Q: What does r²SCAN give for RuNaO3 (R-3, No. 148)?
A: The maximum magnetic moment on an individual atom is 1.40 Bohr magnetons, the saturation magnetization is 0.00 T and the energetic preference for ferromagnetism over the lowest-lying alternative ordering is -208 meV per magnetic atom.

Q: What does r2SCAN+rVV10 give for V2SI2 (P-3m1)?
A: The calculated minimum direct band gap is 1.72 eV.